Calculated properties

At the PET-OMAD-S (machine-learned potential) level, intermetallic RhPtCu4 (space group P4/mmm) shows a G_Hill of 45.10 GPa, a Young's modulus E in the Hill approximation of 124.7 GPa, an elastic stiffness coefficient c11 of 276.1 GPa, an elastic stiffness coefficient c12 of 128.0 GPa, an elastic stiffness coefficient c13 of 176.4 GPa and an elastic stiffness coefficient c33 of 168.7 GPa.
At the HSE12s level, CsRb4I2Cl3 (space group Immm) shows a G_Hill of 5.85 GPa, a Young's modulus E in the Hill approximation of 15.03 GPa, a highest Gamma-point phonon wavenumber of the calculated cell of 132.5 cm^-1, an E_mix (ref. CsRb4I5 and CsRb4Cl5, both Immm) of 30.30 meV per atom, a Poisson's ratio νH in the Hill approximation of 0.285 and a polycrystalline longitudinal sound velocity of 2.480 km s⁻¹.
According to PET-OMat-S (machine-learned potential), intermetallic Mg2Hf5Zr3Zn2 (space group Imm2) has a G_Hill of 32.58 GPa, a Young's modulus E in the Hill approximation of 85.01 GPa, a highest Gamma-point phonon wavenumber of the calculated cell of 219.0 cm^-1, an E_mix (ref. MgZr4Zn and MgHf4Zn, both P4/mmm) of 2.934 meV per atom, a Poisson's ratio νH in the Hill approximation of 0.305 and a polycrystalline longitudinal sound velocity of 3.668 km s⁻¹.
At the PET-OMAD-S (machine-learned potential) level, SnSi6C7 (space group I-4m2) shows a G_Hill of 152.8 GPa, a Young's modulus E in the Hill approximation of 365.6 GPa, an elastic stiffness coefficient c11 of 445.0 GPa, an elastic stiffness coefficient c12 of 32.95 GPa, an elastic stiffness coefficient c13 of 126.0 GPa and an elastic stiffness coefficient c33 of 345.5 GPa.
According to PET-OMat-S (machine-learned potential), sodium iridium sulfide (NaIrS2) (space group R3m) has a G_Hill of 30.40 GPa, a Young's modulus E in the Hill approximation of 80.01 GPa, an elastic stiffness coefficient c11 of 155.1 GPa, an elastic stiffness coefficient c12 of 51.82 GPa, an elastic stiffness coefficient c13 of 21.24 GPa and an elastic stiffness coefficient c33 of 155.1 GPa.
According to PET-OMat-S (machine-learned potential), intermetallic FeIr3Rh (space group Cm) (remark: not the ground state) has a G_Hill of 184.9 GPa, a Young's modulus E in the Hill approximation of 431.1 GPa, a highest Gamma-point phonon wavenumber of the calculated cell of 221.2 cm^-1, an E_mix (ref. FeIr4 and FeRh4, both I4/m) of -11.45 meV per atom, a Poisson's ratio νH in the Hill approximation of 0.166 and a polycrystalline longitudinal sound velocity of 5.083 km s⁻¹.
According to DFT (r2SCAN), SnPb2SiO8 (space group Cmmm) has a G_Hill of 71.55 GPa, a Young's modulus E in the Hill approximation of 190.7 GPa, a Poisson's ratio νH in the Hill approximation of 0.333, a polycrystalline longitudinal sound velocity of 5.962 km s⁻¹ and a polycrystalline transverse sound velocity of 2.984 km s⁻¹.
According to SevenNet-0 (machine-learned potential), intermetallic Cr3ReFe2Al2 (space group Fmmm) has a G_Hill of 82.97 GPa, a Young's modulus E in the Hill approximation of 213.9 GPa, a highest Gamma-point phonon wavenumber of the calculated cell of 343.6 cm^-1, a Poisson's ratio νH in the Hill approximation of 0.289, a polycrystalline longitudinal sound velocity of 5.684 km s⁻¹ and a polycrystalline transverse sound velocity of 3.096 km s⁻¹.